Compound & Method & Result \\
\hline
orthorhombic HfGeTe$_{4}$(010) grown on orthorhombic Ag$_{2}$O$_{3}$(110) & r2SCAN+rVV10 with HSE06 band edges & valence band discontinuity ΔE$_{v}$ (positive if higher in HfGeTe$_{4}$) 1.62 eV; conduction band discontinuity ΔE$_{c}$ (positive if higher in HfGeTe$_{4}$) 0.572 eV \\
orthorhombic SrH$_{2}$(011) on a tetragonal CuGaSe$_{2}$(101) substrate & r2SCAN+rVV10 & ideal work of separation 1.17 J m⁻²; d$_{min}$ (film–substrate) 1.60 Å; potential step due to the interface dipole -1.47 eV \\